Q: What does r2SCAN+SOC give for a (110) slab of IrRh$_3$ in Pmmm (d$_{slab}$ = 8.8 Å)?
A: The work function is 5.25 eV.

Q: What does DFT (r2SCAN) give for a (100) slab of PdAg$_5$ in Cmmm (d$_{slab}$ = 4.0 Å)?
A: The work function is 4.49 eV.